Simulation summary

Calculations on the gas-phase dissociative ionization e⁻ + SbH2(OiPr) → SbH2 + OiPr⁺ (rearranged) + 2 e⁻ with r2SCAN-D4//ωB97X-D3(BJ) (remark: not checked against measurements) yield a thermodynamic threshold (T = 0 K) of 8.24 eV.
With rev-vdW-DF2//r2SCAN+rVV10, we obtain for RuCp2 adsorbed on bare anatase TiO2(101) (coverage 0.86 per nm², intact) (remark: not checked against measurements) an adsorption energy E_ads (negative = exothermic) of -0.53 eV.